* 4H-silicon carbide (P63mc), Mg–P defect pair (Mg_Si–P_Si), 4H, q = -1, C1 defect symmetry: RPBE at r2SCAN's lattice shortest P–C bond length at the defect 1.741 Å